pair of bare Cu(111) and, as its reference, amorphous SiO₂ with 4.1 OH/nm², initial uptake of tetrakis(dimethylamido)zirconium after the inhibitor (dimethylamino)trimethylsilane (100 Pa; a layer with a one-molecule gap in each cell wherever it stays), under 10 Pa of precursor by transition-state theory on r2SCAN+rVV10 (no better than guessing on published processes) (remark: this method missed its lab check on sticking probabilities; first steps on ideal surfaces, not a film's selectivity; one patch of a glass that a learned potential made; the slab has a lower form; this approach missed its lab check on selectivity; uptake on Cu(111) may be too high; uptake on SiO2 is rough) -> log10 of the uptake rate on Cu(111) over that on SiO2 (150 °C) 3.8, log10 of the uptake rate on Cu(111) over that on SiO2 (250 °C) 4.8